DFT results

An O atom (bonded to 2 In and 1 Zn at 1.99 to 2.08 Å) in amorphous InGaZnO4 (defect-free quenched configuration #5) was studied in HSE06 on r2SCAN geometries (remark: such values missed their lab check; a learned potential made the glass), where its oxygen-17 quadrupolar coupling C_Q equals 3.45 MHz.

the aqueous cleavage of the Si-O bond of SiF3-OSiH3 (a cluster model of SiO2) by HCl (3 further explicit waters, etchant at 1 mol/L, its parts already together, associative path) was studied in PBE0-D3(BJ)/SMD//B3LYP-D4 (remark: this method missed its lab check; the change with temperature is unreliable), where its log10 of the Eyring rate constant per bond (s⁻¹) at 80 °C and 1 M preassociated etchant equals -1.0.

trigonal Cu2Al3 in P-3m1, #164 (no deviation from stoichiometry) was studied in PBEsol + transition-state theory with r2SCAN vibrations (remark: the same calculation in r2SCAN missed its lab check on diffusion in compounds; a lower path may exist), where its activation energy for net-transport (non-tracer) diffusion of whole formula units in the basal plane at 300 °C equals 1.29 eV, its log10 of the mass-transport (not tracer) diffusion coefficient of whole formula units in cm²/s at 100 °C in the basal plane equals -18.5, its log10 of the mass-transport (not tracer) diffusion coefficient of whole formula units in cm²/s at 300 °C in the basal plane equals -12.5 and its log10 of the mass-transport (not tracer) diffusion coefficient of whole formula units in cm²/s at 400 °C in the basal plane equals -10.8.

one Ti atom on free-standing monolayer 1H-MoSe2 with two neighbouring empty Se columns (where it lands) was studied in r2SCAN+rVV10 (remark: this method missed its lab check), where its atom-to-midplane distance of the sheet equals 1.68 Å.

Within RPBE + transition-state theory with r2SCAN vibrations, the osmium monovacancy on the mixed osmium–silicon termination of CsCl-type OsSi(110) (unreconstructed surface) (remark: the same calculation in r2SCAN missed its lab check on pure metals' adatoms; this ideal face wouldn't be stable in equilibrium) is found to have a log10 D of the defect itself, not weighted by its concentration, in cm²/s at 300 °C along [001] of -20.2.

B on C's site next to interstitial H in C in Fd-3m (in its lowest form at each charge) was studied in r²SCAN (remark: the pair may not be bound), where its relaxation volume ΔV_rel of the -2 charge state, Fermi energy at the valence band edge equals 7.4 Å^3, its relaxation volume ΔV_rel of the -2 charge state, Fermi energy at the conduction band edge equals 5.8 Å^3, its minimum dE_f/dε over defect orientations for biaxial tensile strain in the (001) plane, q = -2, EF at the VBM equals -388 meV/%, its upper bound over defect orientations of the formation energy change per unit tensile biaxial strain in the (001) plane, charge -2, Fermi level at VBM equals -344 meV/%, its dE_f/dε for uniaxial stress ∥ [110] (ε > 0 in tension, q = -2, EF = E_VBM, min. over orientations) equals -325 meV/% and its upper limit over orientations of the formation energy vs. tensile strain slope, uniaxial stress along [110], charge -2, Fermi energy at the valence band edge equals -54 meV/%.

the C(CHCH)CH(O)CHCHCHCH ring adsorbed on Ru(10-15) was studied in rev-vdW-DF2, where its net Bader charge of the adsorbate equals -1.38 e, its Δφ on adsorption at 1.35 nm² per adsorbate equals -0.36 eV and its highest unscaled harmonic adsorbate frequency ω_max equals 3077 cm^-1.

An O atom (bonded to 2 In and 1 Zn; to 3 In and 1 Zn without the defect; 2.68 Å from the defect) at interstitial H (charge -1; as a hydroxyl; nearest metals Zn at 2.5 Å, In at 2.6 Å, In at 2.6 Å, In at 3.0 Å and In at 3.3 Å) in amorphous oxide with a metal composition of In:Ga:Zn = 10:1:1 was studied in HSE06 on r2SCAN geometries (remark: such values missed their lab check; a learned potential made the glass; it may ionize in a larger cell; metals trap two of the electrons, and in HSE06 such forms are almost never as stable as charge +1), where its oxygen-17 quadrupolar coupling C_Q equals 3.38 MHz.